DFT results

rhombohedral Al2CuNi (R3m) by HSE12s+SOC -> DOS near EF (about ±0.2 eV) 0.247 states/eV per atom, mean Fermi speed 8.003 10⁵ m/s